Computed values

## amorphous In-Ga-Zn-O (In:Ga:Zn = 3:2:1), O atom (neighbours Ga at 1.86 Å (which has 4 O), Zn at 1.92 Å (4 O), In at 2.15 Å (5 O); 2.91 Å from the defect) at an O vacancy (charge 0; the missing O was bonded to 3 In; nearest metals In at 1.7 Å, In at 2.0 Å, In at 2.3 Å, Ga at 3.0 Å and Ga at 3.5 Å)
DFT-r2SCAN results
remark: such values missed their lab check; a learned potential made the glass
quadrupole coupling C_Q of ¹⁷O: 5.16 MHz
field-gradient asymmetry η: 0.34

## amorphous In-Ga-Zn-O (In:Ga:Zn = 10:1:1), O atom (bonded to 3 In and 1 Ga; 3.15 Å from the defect) at interstitial H (charge -1; as a hydroxyl; nearest metals In at 2.6 Å, In at 2.6 Å, In at 2.8 Å, In at 2.9 Å and Zn at 2.9 Å)
DFT-r2SCAN results
remark: such values missed their lab check; a learned potential made the glass; metals trap two of the electrons, and in HSE06 such forms are almost never as stable as charge +1; includes a lasting rearrangement of the glass
quadrupole coupling C_Q of ¹⁷O: -3.07 MHz
field-gradient asymmetry η: 0.63

## amorphous Ga2O3, O atom (bonded to 3 Ga at 1.84 to 1.94 Å) (the highest in coupling of 3 such), defect-free, quenched sample 7
HSE06 on r2SCAN geometries results
remark: such values missed their lab check; a learned potential made the glass
quadrupole coupling C_Q of ¹⁷O: 7.10 MHz

## amorphous Ga-Zn oxide (Ga:Zn = 2:1), O atom (bonded to 2 Ga and 1 Zn at 1.82 to 1.98 Å) (the lower in coupling of 2 such), defect-free, quenched sample 8
DFT-r2SCAN results
remark: such values missed their lab check; a learned potential made the glass
quadrupole coupling C_Q of ¹⁷O: 5.29 MHz
field-gradient asymmetry η: 0.21

## amorphous In-Ga-Zn-O (In:Ga:Zn = 2:1:1), O atom (bonded to 3 In and 1 Ga at 1.89 to 2.48 Å), pristine, quenched model 8
DFT-r2SCAN results
remark: such values missed their lab check; a learned potential made the glass
quadrupole coupling C_Q of ¹⁷O: -3.71 MHz
field-gradient asymmetry η: 0.47

## a-In-Zn-O (cation ratio In:Zn = 5:1), O atom (bonded to 2 In and 2 Zn at 1.97 to 2.34 Å), pristine, quenched model 4
DFT-r2SCAN results
remark: such values missed their lab check; a learned potential made the glass
quadrupole coupling C_Q of ¹⁷O: 2.34 MHz
field-gradient asymmetry η: 0.77

## amorphous form of In₂O₃, O atom (bonded to 4 In; 3.29 Å from the defect) at an O vacancy holding one H (charge +1; as H on metal; the missing O was bonded to 4 In; nearest metals In at 2.2 Å, In at 2.3 Å, In at 2.3 Å, In at 2.6 Å and In at 3.9 Å)
LAK on r2SCAN geometries results
remark: such values missed their lab check; a learned potential made the glass
quadrupole coupling C_Q of ¹⁷O: 2.16 MHz

## amorphous In-Ga-Zn-O (In:Ga:Zn = 2:3:1), O atom (bonded to 2 Ga and 1 Zn; to 2 Ga without the defect; 2.88 Å from the defect) at an O vacancy holding one H (charge -1; as H on metal; the missing O was bonded to 1 In, 2 Ga and 1 Zn; nearest metals Ga at 1.6 Å, Ga at 1.8 Å, Zn at 2.5 Å, In at 2.8 Å and Ga at 3.3 Å)
HSE06 on r2SCAN geometries results
remark: such values missed their lab check; a learned potential made the glass; metals trap two of the electrons, and in HSE06 such forms are almost never as stable as charge +1
quadrupole coupling C_Q of ¹⁷O: -2.89 MHz

## a-In-Zn-O (cation ratio In:Zn = 1:1), O atom (bonded to 3 In and 1 Zn at 1.92 to 2.28 Å), pristine, quenched model 7
DFT-r2SCAN results
remark: such values missed their lab check; a learned potential made the glass
quadrupole coupling C_Q of ¹⁷O: 1.21 MHz
field-gradient asymmetry η: 0.85

## amorphous In-Ga-Zn oxide (In:Ga:Zn = 1:4:1), O atom (bonded to 1 In, 1 Ga and 1 Zn; 2.82 Å from the defect) at an O vacancy holding one H (charge +1; as H on metal; the missing O was bonded to 1 In and 2 Ga; nearest metals Ga at 2.1 Å, In at 2.5 Å, Ga at 2.6 Å, Ga at 3.2 Å and Ga at 3.4 Å)
HSE06 on r2SCAN geometries results
remark: such values missed their lab check; a learned potential made the glass
quadrupole coupling C_Q of ¹⁷O: 6.45 MHz

## a-In-Zn-O (cation ratio In:Zn = 1:2), O atom (bonded to 2 In and 2 Zn; 3.72 Å from the defect) at interstitial H (charge +1; as a hydroxyl; nearest metals Zn at 2.3 Å, Zn at 2.5 Å, In at 2.7 Å, In at 2.7 Å and In at 2.7 Å)
DFT-r2SCAN results
remark: such values missed their lab check; a learned potential made the glass
quadrupole coupling C_Q of ¹⁷O: 4.93 MHz
field-gradient asymmetry η: 0.08

## a-Ga-Zn-O (cation ratio Ga:Zn = 1:1), O atom (bonded to 2 Ga and 2 Zn; to 1 Ga and 2 Zn without the defect; 2.76 Å from the defect) at interstitial H (charge -1; as a hydroxyl; nearest metals Ga at 2.4 Å, Ga at 2.6 Å, Zn at 2.7 Å, Ga at 2.8 Å and Ga at 2.8 Å)
LAK on r2SCAN geometries results
remark: such values missed their lab check; a learned potential made the glass; metals trap two of the electrons; the sign means little, as η is near 1
quadrupole coupling C_Q of ¹⁷O: 2.91 MHz

## a-Ga-Zn-O (cation ratio Ga:Zn = 1:5), O atom (bonded to 1 Ga and 2 Zn at 1.81 to 1.95 Å), pristine, quenched model 3
DFT-r2SCAN results
remark: such values missed their lab check; a learned potential made the glass
quadrupole coupling C_Q of ¹⁷O: -4.61 MHz
field-gradient asymmetry η: 0.59

## amorphous In-Ga oxide (In:Ga = 2:1), O atom (bonded to 2 In and 2 Ga; to 1 In and 2 Ga without the defect; 3.25 Å from the defect) at an O vacancy holding one H (charge -1; as H on metal; the missing O was bonded to 2 In and 1 Ga; nearest metals Ga at 1.6 Å, In at 1.9 Å, In at 2.4 Å, In at 3.1 Å and Ga at 3.1 Å)
DFT-r2SCAN results
remark: such values missed their lab check; a learned potential made the glass; metals trap two of the electrons, and in HSE06 such forms are almost never as stable as charge +1
quadrupole coupling C_Q of ¹⁷O: 2.22 MHz
field-gradient asymmetry η: 0.44

## amorphous In-Ga oxide (In:Ga = 3:1), O atom (bonded to 2 In and 1 Ga; 3.39 Å from the defect) at interstitial H (charge +1; as a hydroxyl; nearest metals In at 2.7 Å, In at 2.7 Å, In at 2.8 Å, Ga at 3.1 Å and In at 3.5 Å)
DFT-r2SCAN results
remark: such values missed their lab check; a learned potential made the glass
quadrupole coupling C_Q of ¹⁷O: 5.38 MHz
field-gradient asymmetry η: 0.33

## amorphous In-Ga-Zn-O (In:Ga:Zn = 4:2:3), O atom (bonded to 1 In, 1 Ga and 1 Zn; 3.67 Å from the defect) at an O vacancy holding one H (charge -1; as H on metal; the missing O was bonded to 2 In and 1 Ga; nearest metals In at 1.8 Å, In at 1.8 Å, Ga at 2.1 Å, In at 3.1 Å and Ga at 3.2 Å)
DFT-r2SCAN results
remark: such values missed their lab check; a learned potential made the glass; it may ionize in a larger cell; metals trap two of the electrons, and in HSE06 such forms are almost never as stable as charge +1
quadrupole coupling C_Q of ¹⁷O: 4.19 MHz
field-gradient asymmetry η: 0.45

## amorphous Ga-Zn oxide (Ga:Zn = 5:1), O atom (bonded to 2 Ga and 1 Zn; 2.52 Å from the defect) at an O vacancy with one H 2.4 Å away (charge -1; as H on metal; the missing O was bonded to 3 Ga; the metals nearest to the vacant site are Ga at 1.5 Å, Ga at 1.7 Å, Ga at 2.1 Å, Ga at 3.1 Å and Zn at 3.4 Å)
DFT-r2SCAN results
remark: such values missed their lab check; a learned potential made the glass; metals trap two of the electrons
quadrupole coupling C_Q of ¹⁷O: 5.37 MHz
field-gradient asymmetry η: 0.73

## amorphous In-Ga-Zn-O (In:Ga:Zn = 2:1:3), O atom (bonded to 1 In and 3 Zn; 1.58 Å from the defect) at an O vacancy with one H 3.7 Å away (charge +1; as H on metal; the missing O was bonded to 3 In and 2 Zn; the metals nearest to the vacant site are Zn at 2.2 Å, In at 2.2 Å, In at 2.3 Å, In at 2.5 Å and Zn at 2.5 Å)
DFT-r2SCAN results
remark: such values missed their lab check; a learned potential made the glass
quadrupole coupling C_Q of ¹⁷O: -3.22 MHz
field-gradient asymmetry η: 0.59

## a-In-Ga-O (cation ratio In:Ga = 1:5), O atom (bonded to 3 In and 1 Ga; 3.07 Å from the defect) at interstitial H (charge -1; as H on metal; nearest metals Ga at 1.5 Å, Ga at 2.7 Å, Ga at 2.9 Å, In at 3.2 Å and Ga at 3.3 Å)
LAK on r2SCAN geometries results
remark: such values missed their lab check; a learned potential made the glass; usually not the lowest form at this charge; includes a lasting rearrangement of the glass; the sign means little, as η is near 1
quadrupole coupling C_Q of ¹⁷O: 1.34 MHz

## amorphous In-Ga-Zn-O (In:Ga:Zn = 1:1:2), O atom (bonded to 4 Zn; 2.58 Å from the defect) at an O vacancy holding one H (charge -1; as H on metal; the missing O was bonded to 1 In and 3 Zn; nearest metals Zn at 1.7 Å, In at 1.8 Å, Zn at 2.2 Å, Zn at 2.5 Å and Zn at 3.5 Å)
LAK on r2SCAN geometries results
remark: such values missed their lab check; a learned potential made the glass; it may ionize in a larger cell; metals trap two of the electrons, and in HSE06 such forms are almost never as stable as charge +1
quadrupole coupling C_Q of ¹⁷O: 2.07 MHz

## a-In-Ga-O (cation ratio In:Ga = 1:2), O atom (bonded to 4 Ga at 1.97 to 2.06 Å), pristine, quenched model 5
HSE06 on r2SCAN geometries results
remark: such values missed their lab check; a learned potential made the glass
quadrupole coupling C_Q of ¹⁷O: 2.28 MHz

## amorphous In-Ga-Zn-O (In:Ga:Zn = 2:1:2), O atom (bonded to 1 In, 1 Ga and 2 Zn; 3.13 Å from the defect) at an O vacancy (charge 0; the missing O was bonded to 1 Ga and 3 Zn; nearest metals Zn at 1.2 Å, Ga at 1.9 Å, Zn at 2.3 Å, Zn at 2.6 Å and Zn at 3.6 Å)
LAK on r2SCAN geometries results
remark: such values missed their lab check; a learned potential made the glass
quadrupole coupling C_Q of ¹⁷O: -2.58 MHz

## amorphous In-Ga-Zn oxide (In:Ga:Zn = 3:1:1), O atom (bonded to 2 In and 2 Zn; 2.98 Å from the defect) at interstitial H (charge -1; as H on metal; nearest metals Zn at 1.6 Å, In at 2.3 Å, In at 2.6 Å, Zn at 3.7 Å and Ga at 3.7 Å)
HSE06 on r2SCAN geometries results
remark: such values missed their lab check; a learned potential made the glass; usually not the lowest form at this charge; includes a lasting rearrangement of the glass
quadrupole coupling C_Q of ¹⁷O: 2.72 MHz

## a-In-Zn-O (cation ratio In:Zn = 2:1), O atom (bonded to 3 In and 1 Zn at 1.98 to 2.59 Å), pristine, quenched model 4
HSE06 on r2SCAN geometries results
remark: such values missed their lab check; a learned potential made the glass
quadrupole coupling C_Q of ¹⁷O: -2.41 MHz